Simulation summary

compound & space group & system & method & magnetization M [μB per atom] & expt. \\
\hline
Ti$_4$NiCu$_3$Al$_4$ & No. 6 & +1.5% biaxial strain in the (001) plane & DFT-LDA & 0.16 & - \\
TaNb4VN6 & P4/mmm & at 10 GPa & TPSS & 0.08 & - \\
SbVS$_4$ & No. 187 & spins alternating (0001) planes & vdW-DF-cx & 0.00 & - \\
MnFe$_3$Co$_2$Ni$_2$ & No. 69 & - & DFT (PBE) & 2.05 & - \\
Na$_2$WMn$_3$O$_8$ & No. 15 & - & r2SCAN meta-GGA & 0.93 & - \\
HfVN$_2$ & No. 47 & -0.75% biaxial strain in the (001) plane & DFT (PBE) & 0.00 & - \\
MnHfF$_6$ & No. 225 & - & DFT (PBE) & 0.62 & - \\
rhombohedral lithium nickel oxide & - & -1.6% biaxial strain in the (0001) plane & DFT (PBEsol) & 0.25 & - \\
Cs2VW5O18 & Cmmm & - & PBE+U & 0.04 & - \\
Ni3Ga & Pm-3m & - & LAK & 0.27 & Ni3Ga (Pm-3m): saturation moment per atom = 0.122 μB (doped with 1 at.% Fe; printed per Fe atom, magnetization) \\
Fe$_2$Mn & No. 139 & - & r2SCAN meta-GGA & 2.59 & - \\
Na$_2$LiCoF$_6$ & No. 14 & - & PBE+U & 0.00 & - \\